## excess La atom in non-crystalline Ni50Zr50, starting positions at the largest voids, after relaxation, mean over sites
PBEsol on r2SCAN geometries results
remark: the same calculation in r2SCAN missed its lab check; a learned potential made the glass; some hops end in hardly any well; other atoms move most in some hops; single hops understate the barrier to diffusion
activation energy of the lowest-barrier elementary jump: 1.45 eV

## excess Si atom in non-crystalline Ni50Ta50, starting positions at the largest voids, after relaxation, mean over sites
r2SCAN results
remark: this method missed its lab check; a learned potential made the glass; other atoms move most in some hops; single hops understate the barrier to diffusion
activation energy of the lowest-barrier elementary jump: 1.13 eV

## excess P atom in non-crystalline Ru50Zr50, starting positions at the largest voids, after relaxation, mean over sites
RPBE on r2SCAN geometries results
remark: the same calculation in r2SCAN missed its lab check; a learned potential made the glass; single hops understate the barrier to diffusion
activation energy of the lowest-barrier elementary jump: 0.67 eV

## excess Pt atom in non-crystalline Ru72B28, starting positions at the largest voids, after relaxation, mean over sites
RPBE on r2SCAN geometries results
remark: the same calculation in r2SCAN missed its lab check; a learned potential made the glass; other atoms move most in some hops; single hops understate the barrier to diffusion
activation energy of the lowest-barrier elementary jump: 1.68 eV

## excess Na atom in non-crystalline Ni50Zr50, starting positions at the largest voids, after relaxation, mean over sites
PBEsol on r2SCAN geometries results
remark: the same calculation in r2SCAN missed its lab check; a learned potential made the glass; other atoms move most in some hops; single hops understate the barrier to diffusion
activation energy of the lowest-barrier elementary jump: 1.03 eV

## excess Mg atom in non-crystalline Ta39Al14N47, starting positions at the largest voids, after relaxation, mean over sites
RPBE on r2SCAN geometries results
remark: the same calculation in r2SCAN missed its lab check; a learned potential made the glass; single hops understate the barrier to diffusion
activation energy of the lowest-barrier elementary jump: 1.27 eV
transition-state solution energy for the easiest hop, relative to bulk magnesium: 2.19 eV

## excess La atom in non-crystalline TaC, starting positions at the largest voids, after relaxation, mean over sites
RPBE on r2SCAN geometries results
remark: the same calculation in r2SCAN missed its lab check; a learned potential made the glass; some hops end in hardly any well; the glass settled further at some sites; other atoms move most in some hops; some hops don't start from their lowest state; single hops understate the barrier to diffusion
activation energy of the lowest-barrier elementary jump: 2.11 eV

## excess Ta atom in non-crystalline Ni55W45, starting positions at the largest voids, after relaxation, mean over sites
r2SCAN results
remark: this method missed its lab check; a learned potential made the glass; single hops understate the barrier to diffusion
activation energy of the lowest-barrier elementary jump: 2.55 eV

## excess Re atom in non-crystalline W4N, starting positions at the largest voids, after relaxation, mean over sites
PBEsol on r2SCAN geometries results
remark: the same calculation in r2SCAN missed its lab check; a learned potential made the glass; single hops understate the barrier to diffusion
activation energy of the lowest-barrier elementary jump: 1.78 eV
transition-state solution energy for the easiest hop, relative to bulk rhenium: 2.94 eV

## excess Sb atom in non-crystalline Mo2C, starting positions at the largest voids, after relaxation, mean over sites
r2SCAN results
remark: this method missed its lab check; a learned potential made the glass; other atoms move most in some hops; single hops understate the barrier to diffusion
activation energy of the lowest-barrier elementary jump: 1.83 eV
transition-state solution energy for the easiest hop, relative to bulk antimony: 3.53 eV

## excess Zr atom in non-crystalline Ni50Ta50, starting positions at the largest voids, after relaxation, mean over sites
RPBE on r2SCAN geometries results
remark: the same calculation in r2SCAN missed its lab check; a learned potential made the glass; single hops understate the barrier to diffusion
activation energy of the lowest-barrier elementary jump: 1.54 eV

## excess Ti atom in non-crystalline Ru72B28, starting positions at the largest voids, after relaxation, mean over sites
RPBE on r2SCAN geometries results
remark: the same calculation in r2SCAN missed its lab check; a learned potential made the glass; other atoms move most in some hops; single hops understate the barrier to diffusion
activation energy of the lowest-barrier elementary jump: 1.62 eV

## excess Mg atom in non-crystalline TaB2, starting positions at the largest voids, after relaxation, mean over sites
RPBE on r2SCAN geometries results
remark: the same calculation in r2SCAN missed its lab check; a learned potential made the glass; other atoms move most in some hops; some hops don't start from their lowest state; single hops understate the barrier to diffusion
activation energy of the lowest-barrier elementary jump: 1.74 eV
transition-state solution energy for the easiest hop, relative to bulk magnesium: 3.11 eV

## excess P atom in non-crystalline MoN, starting positions at the largest voids, after relaxation, mean over sites
r2SCAN results
remark: this method missed its lab check; a learned potential made the glass; single hops understate the barrier to diffusion
activation energy of the lowest-barrier elementary jump: 1.69 eV
transition-state solution energy for the easiest hop, relative to bulk phosphorus: 1.96 eV

## excess Ge atom in non-crystalline W64B20N16, starting positions at the largest voids, after relaxation, mean over sites
RPBE on r2SCAN geometries results
remark: the same calculation in r2SCAN missed its lab check; a learned potential made the glass; a lower path may be missing; the glass settled further at some sites; single hops understate the barrier to diffusion
activation energy of the lowest-barrier elementary jump: 1.64 eV
transition-state solution energy for the easiest hop, relative to bulk germanium: 2.61 eV